First-principles data

compound & space group & system & functional & remark & result \\
\hline
amorphous SiO$_2$ film on amorphous InGaZnO$_4$ & - & Ga atom (bonded to 4 O at 1.81 to 1.97 Å; 2.7 Å from the defect's centre; 3.0 Å into the amorphous InGaZnO4 from the interface) at an O vacancy with added Cl (charge +1; 2.5 Å into the amorphous InGaZnO4 from the interface) in a stack & HSE06 ΔSCF & atoms' shifts narrowly missed their lab check; one small model of the interface; includes a wider rearrangement of the stack & ΔBE (Ga 2p, same atom, with defect minus without) 0.53 eV \\
Ga-Zn-O in the amorphous phase (Ga:Zn at. ratio 2:1) & - & Ga atom (neighbours O at 1.84, 1.84 and 1.93 Å; H at 1.55 Å; nearest metal Ga at 2.70 Å; 1.55 Å from the defect) at an O vacancy with one H 3.4 Å away (charge +1; as H on metal; the missing O was bonded to 2 Ga and 1 Zn; the metals nearest to the vacant site are Ga at 1.7 Å, Ga at 2.0 Å, Zn at 2.1 Å, Ga at 3.3 Å and Zn at 3.4 Å) & HSE06 ΔSCF on r²SCAN geometries & not checked against measurements; a learned potential made the glass; without the cell's charged background, about 0.2 eV higher per unit of positive charge & Ga 2p core-level shift (CLS) from the mean Ga binding energy in the pristine film -0.40 eV \\
In-Ga-Zn oxide (amorphous, 1:4:1 metal atomic ratio) & - & metal with a share of the trapped electrons at an O vacancy holding one H (charge -1; with two electrons trapped on metals) & LAK ΔSCF on r²SCAN geometries & not checked against measurements; a learned potential made the glass; without the cell's charged background, about 0.2 eV higher per unit of positive charge; some sites may ionize in a larger cell; some sites include a lasting rearrangement of the glass; most sites are probably less stable than at charge +1 & Ga 2p core-level shift (CLS) averaged over 31 Ga sites and referenced to the mean Ga binding energy in the defect-free film -0.62 eV; Ga 2p CLS (min. of 31 Ga sites, site BE minus average Ga BE in the defect-free film) -1.30 eV; Ga 2p BE shift vs. the defect-free film's Ga mean (highest of 31 sites occupied by Ga) 0.18 eV; mean shift in Ga 2p core-electron binding energy (ΔCEBE) across the 23 sites whose first coordination shell is 3 O, measured from the Ga average in the defect-free film -0.62 eV; mean shift in Ga 2p core-electron binding energy (ΔCEBE) across the 4 sites whose first coordination shell is 4 O, measured from the Ga average in the defect-free film -0.54 eV; In 3d core-level shift (CLS) averaged over 11 In sites and referenced to the mean In binding energy in the defect-free film -0.58 eV \\
zinc-blende gallium phosphide & - & Rh$_{Ga}$, charge +2, atom: Ga with 4 P at 2.35 to 2.42 Å, 3.8 Å from the defect & HSE06 ΔSCF on r²SCAN geometries & such values missed their lab check, which had only other elements; one k-point can split like atoms by about 0.3 eV & Ga 2p core-level binding energy shift from the defect-free crystal 0.51 eV \\
amorphous HfO$_2$ film on amorphous InGa$_3$Zn$_2$O$_8$ & - & Ga atom (bonded to 5 O at 1.84 to 2.08 Å; 2.5 Å from the defect's centre; 5.7 Å into the amorphous InGa3Zn2O8 from the other interface) at an O vacancy with added 2 H (charge +4; 6.2 Å into the amorphous InGa3Zn2O8 from the interface) in a stack & r²SCAN ΔSCF on HSE06 geometries & atoms' shifts narrowly missed their lab check; one small model of the interface; includes a wider rearrangement of the stack; atoms move off their sites; the passivant doesn't stay bonded at the defect & Ga 2p binding energy shift relative to the average inside the defect-free amorphous InGa$_3$Zn$_2$O$_8$ 0.56 eV \\
In-Ga-Zn oxide (amorphous, 2:3:1 metal atomic ratio) & - & Ga atom (with a share of the trapped electrons; neighbours O at 1.88, 1.91 and 1.96 Å; nearest metal In at 2.65 Å; 3.05 Å from the defect) at interstitial H (charge -1; as a hydroxyl; nearest metals Ga at 2.4 Å, Zn at 2.6 Å, In at 2.8 Å, Ga at 3.0 Å and Ga at 3.1 Å) & HSE06 ΔSCF on r²SCAN geometries & not checked against measurements; a learned potential made the glass; metals trap two of the electrons, and in HSE06 such forms are almost never as stable as charge +1; includes a lasting rearrangement of the glass; without the cell's charged background, about 0.2 eV higher per unit of positive charge & Ga 2p core-level shift (CLS) from the mean Ga binding energy in the pristine film -0.32 eV \\
Si$_3$N$_4$ on polar Al$_{0.25}$Ga$_{0.75}$N surfaces & - & Ga atom (bonded to 3 N at 1.88 to 1.89 Å; 0.0 Å from the defect's centre; 1.1 Å into the Al0.25Ga0.75N from the interface at the metal face (0001) of Al0.25Ga0.75N) at a Ga dangling bond (backed by three N) (charge +1; 1.1 Å into the Al0.25Ga0.75N from the interface at the metal face (0001) of Al0.25Ga0.75N) in a stack & r²SCAN ΔSCF on HSE06 geometries & atoms' shifts narrowly missed their lab check; one small model of the interface & Ga 2p binding energy minus its average over interior sites of the Al$_{0.25}$Ga$_{0.75}$N without the defect 1.24 eV \\
In-Ga-O in the amorphous phase (In:Ga at. ratio 2:1) & - & Ga atom (neighbours O at 1.87, 1.91, 1.93, 2.09 and 2.10 Å; nearest metal Ga at 2.95 Å), defect-free quenched configuration #4 & LAK ΔSCF on r²SCAN geometries & not checked against measurements; a learned potential made the glass & Ga 2p core-level shift (CLS) from the mean Ga binding energy in the pristine film 0.48 eV \\
amorphous Ga$_2$O$_3$ & - & Ga atom (neighbours O at 1.86, 1.87 and 1.88 Å; H at 1.62 Å; nearest metal Ga at 3.03 Å; 1.62 Å from the defect) at an O vacancy holding two H (charge +2; as one H on metal and a hydroxyl; the missing O was bonded to 3 Ga; nearest metals Ga at 1.7 Å, Ga at 2.1 Å, Ga at 2.9 Å, Ga at 3.3 Å and Ga at 3.4 Å) & HSE06 ΔSCF on r²SCAN geometries & not checked against measurements; a learned potential made the glass; without the cell's charged background, about 0.2 eV higher per unit of positive charge & Ga 2p core-level shift (CLS) from the mean Ga binding energy in the pristine film 0.52 eV \\
In-Ga-O in the amorphous phase (In:Ga at. ratio 1:2) & - & Ga atom (neighbours O at 1.87, 1.92, 1.98 and 2.13 Å; H at 1.63 Å; nearest metal Ga at 3.11 Å; 1.63 Å from the defect) at interstitial H (charge -1; as H on metal; nearest metals Ga at 1.6 Å, Ga at 2.0 Å, Ga at 2.9 Å, Ga at 3.0 Å and In at 3.1 Å) & r²SCAN ΔSCF & not checked against measurements; a learned potential made the glass; usually not the lowest form at this charge; without the cell's charged background, about 0.2 eV higher per unit of positive charge & Ga 2p core-level shift (CLS) from the mean Ga binding energy in the pristine film -0.42 eV \\
rock-salt magnesium oxide & - & Sc$_{Mg}$–Ga$_{Mg}$ pair, charge 0, atom: Ga with 6 O at 2.13 to 2.47 Å, part of the defect & r²SCAN ΔSCF & such values missed their lab check, which had only other elements & Ga 2p core-level shift with respect to Ga_Mg in the +1 charge state -2.13 eV; initial-state Ga 2p binding-energy shift with respect to the Ga_Mg defect with charge +1 -1.52 eV; Ga 2p XPS shift due to final-state effects (referenced to gallium substituting for magnesium in the +1 charge state) -0.61 eV \\
Ga-Zn-O in the amorphous phase (Ga:Zn at. ratio 1:2) & - & Ga atom (neighbours O at 1.83, 1.83, 1.84 and 1.92 Å; nearest metal Zn at 3.05 Å), defect-free quenched configuration #3 & LAK ΔSCF on r²SCAN geometries & not checked against measurements; a learned potential made the glass & Ga 2p core-level shift (CLS) from the mean Ga binding energy in the pristine film -0.34 eV \\
Ga-Zn-O in the amorphous phase (Ga:Zn at. ratio 5:1) & - & Ga atom (neighbours O at 1.83, 1.85 and 1.86 Å; H at 1.56 Å; nearest metal Ga at 2.87 Å; 1.56 Å from the defect) at an O vacancy holding one H (charge +1; as H on metal; the missing O was bonded to 2 Ga and 1 Zn; nearest metals Ga at 1.6 Å, Zn at 2.3 Å, Ga at 2.8 Å, Ga at 2.8 Å and Ga at 3.2 Å) & r²SCAN ΔSCF & not checked against measurements; a learned potential made the glass; without the cell's charged background, about 0.2 eV higher per unit of positive charge & Ga 2p core-level shift (CLS) from the mean Ga binding energy in the pristine film -0.19 eV \\
low-density a-InGaZnO$_4$ model with ρ = 5.24 g·cm⁻³ & - & Ga atom (with a share of the trapped electrons; neighbours O at 1.86, 1.88 and 1.89 Å; nearest metal Zn at 2.59 Å; 1.56 Å from the defect) at an O vacancy with one H 2.4 Å away (charge -1; as H on metal; the missing O was bonded to 1 Ga and 2 Zn; the metals nearest to the vacant site are Zn at 1.5 Å, Ga at 1.6 Å, Zn at 1.6 Å, Zn at 3.5 Å and Ga at 3.6 Å) & LAK ΔSCF on r²SCAN geometries & not checked against measurements; a learned potential made the glass; metals trap two of the electrons, and in HSE06 such forms are almost never as stable as charge +1; without the cell's charged background, about 0.2 eV higher per unit of positive charge & Ga 2p core-level shift (CLS) from the mean Ga binding energy in the pristine film -0.94 eV \\
In-Ga-Zn oxide (amorphous, 1:3:2 metal atomic ratio) & - & Ga atom (with a share of the trapped electrons; neighbours O at 1.89, 1.89 and 1.91 Å; nearest metal Ga at 2.38 Å; 1.74 Å from the defect) at an O vacancy holding one H (charge -1; as H on metal; the missing O was bonded to 2 Ga and 1 Zn; nearest metals Ga at 1.5 Å, Ga at 1.7 Å, Zn at 2.3 Å, Ga at 3.2 Å and Ga at 3.3 Å) & LAK ΔSCF on r²SCAN geometries & not checked against measurements; a learned potential made the glass; metals trap two of the electrons, and in HSE06 such forms are almost never as stable as charge +1; without the cell's charged background, about 0.2 eV higher per unit of positive charge & Ga 2p core-level shift (CLS) from the mean Ga binding energy in the pristine film -0.45 eV \\
In-Ga-Zn oxide (amorphous, 1:1:2 metal atomic ratio) & - & Ga atom (with a share of the trapped electrons; neighbours O at 1.86, 1.89 and 1.94 Å; nearest metal Ga at 2.48 Å; 1.39 Å from the defect) at an O vacancy with one H 2.1 Å away (charge -1; as H on metal; the missing O was bonded to 2 Ga and 1 Zn; the metals nearest to the vacant site are Ga at 1.4 Å, Ga at 1.4 Å, Zn at 2.1 Å, In at 3.1 Å and Zn at 3.1 Å) & HSE06 ΔSCF on r²SCAN geometries & not checked against measurements; a learned potential made the glass; metals trap two of the electrons, and in HSE06 such forms are almost never as stable as charge +1; without the cell's charged background, about 0.2 eV higher per unit of positive charge & Ga 2p core-level shift (CLS) from the mean Ga binding energy in the pristine film -0.66 eV \\
amorphous In-Ga-Zn oxide (In:Ga:Zn = 1:3:6) & - & Ga atom (with a share of the trapped electrons; neighbours O at 1.86, 1.91 and 1.93 Å; nearest metal Ga at 2.43 Å; 2.82 Å from the defect) at an O vacancy holding one H (charge -1; as H on metal; the missing O was bonded to 1 Ga and 3 Zn; nearest metals Zn at 1.9 Å, Zn at 2.0 Å, Ga at 2.1 Å, Zn at 2.7 Å and Ga at 2.8 Å) & HSE06 ΔSCF on r²SCAN geometries & not checked against measurements; a learned potential made the glass; metals trap two of the electrons, and in HSE06 such forms are almost never as stable as charge +1; without the cell's charged background, about 0.2 eV higher per unit of positive charge & Ga 2p core-level shift (CLS) from the mean Ga binding energy in the pristine film -0.27 eV \\
In-Ga-Zn oxide (amorphous, 2:1:1 metal atomic ratio) & - & Ga atom (with a share of the trapped electrons; neighbours O at 1.93, 1.93, 2.00 and 2.27 Å; nearest metal Ga at 2.56 Å; 1.59 Å from the defect) at an O vacancy (charge 0; the missing O was bonded to 1 In, 2 Ga and 1 Zn; nearest metals Ga at 1.6 Å, Ga at 1.6 Å, In at 2.2 Å, Zn at 2.4 Å and In at 3.7 Å) & HSE06 ΔSCF on r²SCAN geometries & not checked against measurements; a learned potential made the glass & Ga 2p core-level shift (CLS) from the mean Ga binding energy in the pristine film 0.12 eV \\
Ga-Zn-O in the amorphous phase (Ga:Zn at. ratio 1:1) & - & Ga atom (with a share of the trapped electrons; neighbours O at 1.89, 1.92 and 1.96 Å; nearest metal Ga at 2.63 Å; 1.49 Å from the defect) at an O vacancy (charge 0; the missing O was bonded to 2 Ga and 1 Zn; nearest metals Ga at 1.5 Å, Ga at 1.6 Å, Zn at 2.3 Å, Zn at 3.3 Å and Ga at 3.6 Å) & LAK ΔSCF on r²SCAN geometries & not checked against measurements; a learned potential made the glass & Ga 2p core-level shift (CLS) from the mean Ga binding energy in the pristine film -0.06 eV \\
amorphous Al$_2$O$_3$ layer on beta-Ga$_2$O$_3$(-201) & - & Ga atom (bonded to 4 O at 1.82 to 1.89 Å; 3.3 Å from the defect's centre; 0.5 Å into the amorphous Al2O3 from the interface) at an O vacancy with added 2 H (charge +4; 2.5 Å into the β-Ga2O3 from the interface) in a stack & HSE06 ΔSCF & atoms' shifts narrowly missed their lab check; one small model of the interface; the glass has partly ordered; includes a wider rearrangement of the stack; atoms move off their sites; the passivant doesn't stay bonded at the defect; includes this model's interface dipole & ΔBE of the Ga 2p level relative to the mean β-Ga$_2$O$_3$ line without the defect 1.39 eV \\
In-Ga-O in the amorphous phase (In:Ga at. ratio 1:5) & - & Ga atom (neighbours O at 1.83, 1.83, 1.86 and 1.95 Å; nearest metal Ga at 2.75 Å; 3.12 Å from the defect) at an O vacancy (charge +2; the missing O was bonded to 3 Ga; nearest metals Ga at 2.2 Å, Ga at 2.6 Å, Ga at 2.9 Å, Ga at 3.1 Å and Ga at 3.1 Å) & r²SCAN ΔSCF & not checked against measurements; a learned potential made the glass; without the cell's charged background, about 0.2 eV higher per unit of positive charge & Ga 2p core-level shift (CLS) from the mean Ga binding energy in the pristine film 1.09 eV \\
pseudomorphic Al$_{0.25}$Ga$_{0.75}$N layer on a GaN(0001) substrate & - & Ga atom (bonded to 1 H at 1.67 Å and 3 N at 1.92 to 1.93 Å; bonded to the added H; 0.9 Å into the GaN from the interface at the Ga face (0001) of GaN) at an N vacancy with added H (charge 0; 0.9 Å into the GaN from the interface at the Ga face (0001) of GaN) in a stack & HSE06 ΔSCF & atoms' shifts narrowly missed their lab check; one small model of the interface; the alloy is an ordered stand-in & Ga 2p binding energy minus its average over interior sites of the GaN without the defect 0.39 eV \\
In-Ga-O in the amorphous phase (In:Ga at. ratio 1:1) & - & nearest metal to an H on metal at an O vacancy holding one H (charge +1) & HSE06 ΔSCF on r²SCAN geometries & not checked against measurements; a learned potential made the glass; without the cell's charged background, about 0.2 eV higher per unit of positive charge; some sites include a lasting rearrangement of the glass & Ga 2p core-level shift (CLS) averaged over 17 Ga sites and referenced to the mean Ga binding energy in the defect-free film 0.17 eV; Ga 2p CLS (min. of 17 Ga sites, site BE minus average Ga BE in the defect-free film) -0.29 eV; Ga 2p BE shift vs. the defect-free film's Ga mean (highest of 17 sites occupied by Ga) 0.84 eV; Ga 2p core-level shift (CLS) from the mean Ga 2p binding energy of the defect-free film, averaged over the 10 sites with 3 O and 1 H nearest neighbours 0.19 eV; Ga 2p core-level shift (CLS) from the mean Ga 2p binding energy of the defect-free film, averaged over the 7 sites with 4 O and 1 H nearest neighbours 0.14 eV \\
alpha-alumina & - & La$_{Al}$–Ga$_{Al}$ pair, charge 0, atom: Ga with 6 O at 1.88 to 2.07 Å, part of the defect & HSE06 ΔSCF on r²SCAN geometries & such values missed their lab check, which had only other elements & Ga 2p core-level shift with respect to Ga_Al in the 0 charge state -0.12 eV \\
diamond-cubic germanium & Fd-3m & Vac$_{Ge}$–Ga$_{Ge}$ pair, at the measured lattice, charge -1, atom: Ga with 3 Ge at 2.42 Å, part of the defect & PBEsol ΔSCF on r²SCAN geometries & such values missed their lab check, which had only other elements; the ground state's spin is unsure; one k-point can split like atoms by about 0.3 eV; less sure, as charge may have moved towards the hole & Ga 2p core-level shift with respect to Ga_Ge in the -1 charge state 0.36 eV \\
amorphous In-Ga-Zn oxide (In:Ga:Zn = 4:1:1) & - & Ga atom (with a share of the trapped electrons; neighbours O at 1.87, 1.88 and 1.96 Å; nearest metal Zn at 2.49 Å; 1.74 Å from the defect) at an O vacancy (charge 0; the missing O was bonded to 2 In, 1 Ga and 1 Zn; nearest metals Zn at 1.7 Å, Ga at 1.7 Å, In at 2.4 Å, In at 2.4 Å and Ga at 3.3 Å) & HSE06 ΔSCF on r²SCAN geometries & not checked against measurements; a learned potential made the glass & Ga 2p core-level shift (CLS) from the mean Ga binding energy in the pristine film -0.65 eV \\
Al2O3 on Al0.25Ga0.75N(0001) & - & Ga atom (bonded to 3 N at 1.95 to 1.97 Å; 1.9 Å from the defect's centre; 3.5 Å into the Al0.25Ga0.75N from the interface at the Ga face (0001) of Al0.25Ga0.75N) at an N vacancy (charge +1; 4.0 Å into the Al0.25Ga0.75N from the interface at the Ga face (0001) of Al0.25Ga0.75N) in a stack & r²SCAN ΔSCF on HSE06 geometries & atoms' shifts narrowly missed their lab check; one small model of the interface; the glass has partly ordered & ΔBE (Ga 2p, same atom, with defect minus without) 0.40 eV \\
amorphous Ga-Zn oxide (Ga:Zn = 1:5) & - & Ga atom (neighbours O at 1.84, 1.94, 1.95, 1.99 and 2.11 Å; nearest metal Zn at 2.90 Å), defect-free, quenched sample 3 & r²SCAN ΔSCF & not checked against measurements; a learned potential made the glass & Ga 2p core-level shift (CLS) from the mean Ga binding energy in the pristine film 0.11 eV \\
In-Ga-Zn oxide (amorphous, 3:2:1 metal atomic ratio) & - & nearest metal to an H on metal at interstitial H (charge -1) & LAK ΔSCF on r²SCAN geometries & not checked against measurements; a learned potential made the glass; without the cell's charged background, about 0.2 eV higher per unit of positive charge; some sites include a lasting rearrangement of the glass; most sites probably have a lower form & Ga 2p core-level shift (CLS) averaged over 9 Ga sites and referenced to the mean Ga binding energy in the defect-free film -0.19 eV; Ga 2p CLS (min. of 9 Ga sites, site BE minus average Ga BE in the defect-free film) -0.39 eV; Ga 2p BE shift vs. the defect-free film's Ga mean (highest of 9 sites occupied by Ga) 0.08 eV; Ga 2p core-level shift (CLS) from the mean Ga 2p binding energy of the defect-free film, averaged over the 3 sites with 3 O and 1 H nearest neighbours -0.09 eV; Ga 2p core-level shift (CLS) from the mean Ga 2p binding energy of the defect-free film, averaged over the 4 sites with 4 O and 1 H nearest neighbours -0.19 eV; Zn 2p core-level shift (CLS) averaged over 7 Zn sites and referenced to the mean Zn binding energy in the defect-free film -0.15 eV \\
zinc-blende GaAs & F-43m & Sc on Ga's site, charge 0, atom: Ga with 4 As at 2.44 to 2.46 Å, 4.0 Å from the defect & r²SCAN ΔSCF & such values missed their lab check, which had only other elements; one k-point can split like atoms by about 0.3 eV & Ga 2p core-level binding energy shift from the defect-free crystal 0.00 eV; initial-state Ga 2p binding-energy shift with respect to the pristine crystal 0.01 eV; final-state term of the Ga 2p CLS (referenced to the defect-free bulk) -0.01 eV \\
SiO$_2$ on polar GaN surfaces & - & Ga atom (bonded to 2 N at 1.89 to 1.95 Å and 2 O at 1.96 to 2.00 Å; 2.0 Å from the defect's centre; 0.8 Å into the GaN from the interface at the Ga face (0001) of GaN) at an N vacancy (charge +1; 1.3 Å into the GaN from the interface at the Ga face (0001) of GaN) in a stack & HSE06 ΔSCF & atoms' shifts narrowly missed their lab check; one small model of the interface; atoms move off their sites & Ga 2p binding energy minus its average over interior sites of the GaN without the defect 1.51 eV \\
amorphous HfO$_2$ film on amorphous InGaZn$_4$O$_7$ & - & Ga atom (bonded to 3 O at 1.81 to 1.84 Å and 1 N at 1.91 Å; bonded to the added N; 4.9 Å into the amorphous InGaZn4O7 from the interface) at N on O's site with added H (charge 0; 6.8 Å into the amorphous InGaZn4O7 from the interface) in a stack & r²SCAN ΔSCF on HSE06 geometries & atoms' shifts narrowly missed their lab check; one small model of the interface & ΔBE (Ga 2p, same atom, with defect minus without) -0.11 eV \\